r²SCAN with spin–orbit coupling gives Ag$_2$SiSe$_3$ (P2$_1$/c, No. 14) (remark: The undoped crystal's own electrons and holes change the coefficient by 10 μV/K or more up to 10¹⁸ per cm³ at 900 K, and the second set's often at heavier doping and lower temperature too. Those values hang on the gap, and on giving electrons and holes the same relaxation time. r2SCAN usually makes a gap too narrow. HSE06 gives these bands a gap of 1.68 eV) an intrinsic thermopower at 600 K of -782 μV K⁻¹.

r²SCAN gives HgGa$_4$As$_4$S (R3m, No. 160) a vibrational free energy F$_{vib}$ at T = 200 K of 7 meV/atom.

r²SCAN with spin–orbit coupling predicts that AgMn(IO$_3$)$_4$ (P$\bar{1}$, No. 2) has an orbital magnetic moment of manganese with spins along [0.04 1 0.52] of -0.003 Bohr magnetons.

r²SCAN with spin–orbit coupling predicts that Ag$_2$MnGeS$_4$ (I$\bar{4}$2m, No. 121) has a μ$_{orb}$ of Mn (spins ∥ [012]) of 0.005 Bohr magnetons and a m$_{orb}$(Mn) for M ∥ a of 0.003 Bohr magnetons.

HSE06 with spin–orbit coupling predicts that holes in BeS (P63mc) has a S at carrier concentration 1e+18 cm⁻³ and T = 900 K of 717 μV K⁻¹, a S at carrier concentration 1e+19 cm⁻³ and T = 900 K of 519 μV K⁻¹, a S at carrier concentration 1e+20 cm⁻³ and T = 900 K of 325 μV K⁻¹ and a S at carrier concentration 1e+21 cm⁻³ and T = 900 K of 153 μV K⁻¹.

r²SCAN predicts that ScCo$_5$ (P6/mmm, No. 191) has an energy above hull (E$_{hull}$) of 41 meV/atom, a DOS(E$_F$) of 0.78 per eV per atom and a bare Sommerfeld coefficient of 11.04 mJ/(mol K²).

r²SCAN predicts that Au-197 Mossbauer data on Au$_3$InGa$_7$ (R$\bar{3}$c, No. 167) has a quadrupolar splitting for Au of 1.60 mm/s, a zz component of the Au electric-field-gradient tensor in its principal axis system of 14.1 ×10²¹ V/m² and an EFG asymmetry parameter η at the Au site of 0.69.

r²SCAN with HSE06 band edges gives the point defect Ca$_{La}$ in double perovskite La$_2$MgGeO$_6$ (in the growth that favours it most) a ΔH$_f$ (E$_F$ = E$_{VBM}$ + E$_g$/2) of -0.43 eV.

r²SCAN predicts that La$_2$AuGe$_3$ (C2/m, No. 12) has a zz component of the Au electric-field-gradient tensor in its principal axis system of 9.86 ×10²¹ V/m², an EFG asymmetry parameter η at the Au site of 0.15, an Au NQCC (absolute value) of 130 MHz and a highest Au NQR frequency of 65.4 MHz.

r²SCAN with spin–orbit coupling predicts that Mn$_2$Ni$_5$Ga (I4/mmm, No. 139) has a Mn orbital moment for magnetization along the c axis of 0.013 Bohr magnetons and a m$_{orb}$(Mn) for M ∥ a of 0.015 Bohr magnetons.

r²SCAN with spin–orbit coupling predicts that Ba$_2$MnS$_4$ (I4/mmm, No. 139) has a MAE per unit volume of -0.088 MJ/m³ and a magnetocrystalline anisotropy energy of -0.095 meV per magnetic atom.

HSE gives a random alloy of Mg0.75Cu0.25O (Fm-3m) a calculated band gap of 3.06 eV.

r²SCAN with spin–orbit coupling gives free holes in Ge$_5$Te$_4$Se (C2/m, No. 12) (remark: The undoped crystal's own electrons and holes change the coefficient by 10 μV/K or more up to 10¹⁸ per cm³ at 300 K, up to 10¹⁹ at 600 K and up to 10²⁰ at 900 K, and the second set's often at heavier doping and lower temperature too. Those values hang on the gap, and on giving electrons and holes the same relaxation time. r2SCAN usually makes a gap too narrow. HSE06 gives these bands a gap of 0.27 eV) a S at carrier concentration 1e+20 cm⁻³ and T = 300 K of 85 μV K⁻¹.

r²SCAN gives Ca$_6$IrAu (P$\bar{3}$1c, No. 163) a zz component of the Ir electric-field-gradient tensor in its principal axis system of 3.03 ×10²¹ V/m² and an EFG asymmetry parameter η at the Ir site of 0.00.

r²SCAN predicts that the 193Ir Mössbauer spectrum of CaZrNbIr2 (I-4m2) has a quadrupolar splitting for Ir of -3.82 mm/s, a zz component of the Ir electric-field-gradient tensor in its principal axis system of -24.3 ×10²¹ V/m² and an EFG asymmetry parameter η at the Ir site of 0.33.

r²SCAN+rVV10 predicts that AgTa$_2$Se$_2$S$_4$ (C2/m, No. 12) has an energy above hull (E$_{hull}$) of 68 meV/atom, a cohesive energy of the solid of 4.94 eV/atom, a DOS(E$_F$) of 0.29 per eV per atom, a bare Sommerfeld coefficient of 6.12 mJ/(mol K²), a mass density of 6.65 g/cm³ and a heat of formation with spin-orbit effects included of -0.764 eV/atom.

r²SCAN+rVV10 gives Pb(001) on CaF2(110) (fluorite structure) an interfacial distance of 3.02 Å.

r²SCAN with HSE06 band edges predicts that the point defect V$_{La}$ in monoclinic LaTaO$_4$ has a (+3/+2) charge transition level above the VBM of 0.38 eV and a (+3/+2) charge transition level below the CBM of 4.65 eV.

r²SCAN+rVV10 with HSE06 band edges gives the point defect F$_{O}$ in Ba$_2$OTe (P4/nmm, No. 129) (remark: further charges may be stable) a (+1/0) charge transition level above the VBM of 2.58 eV.

r²SCAN with spin–orbit coupling predicts that ScCoCuSi$_2$ (I$\bar{4}$m2, No. 119) has a MAE per unit volume of 0.24 MJ/m³, a magnetocrystalline anisotropy energy of 0.11 meV per magnetic atom, a magnetic anisotropy field H$_K$ of 2.7 T, a dimensionless magnetic hardness (κ) of 2.40 and a theoretical maximum energy product of 11 kJ/m³.

r²SCAN predicts that CrFeGe (P-3m1) has a θ$_{CW}$ of -359 K.

r²SCAN predicts that Pt$_2$AuIn$_2$ (P4/mbm, No. 127) has a zz component of the Pt electric-field-gradient tensor in its principal axis system of 8.74 ×10²¹ V/m², an EFG asymmetry parameter η at the Pt site of 0.66, a zz component of the Au electric-field-gradient tensor in its principal axis system of 22.8 ×10²¹ V/m², an EFG asymmetry parameter η at the Au site of 0.00, an Au NQCC (absolute value) of 301 MHz and a highest Au NQR frequency of 150 MHz.

r²SCAN gives Ir-193 Mossbauer data on Zr$_3$NiIr$_2$ZnGa$_2$ (Amm2, No. 38) a quadrupolar splitting for Ir of 5.91 mm/s, a zz component of the Ir electric-field-gradient tensor in its principal axis system of 38.3 ×10²¹ V/m² and an EFG asymmetry parameter η at the Ir site of 0.01.

r²SCAN+rVV10 predicts that Pt(NO$_3$)$_2$ (P2$_1$/c, No. 14) (at 300 K) has a median free path ℓ of the phonons that carry heat of 26 nm and a median relaxation time of heat-carrying phonons of 11 ps.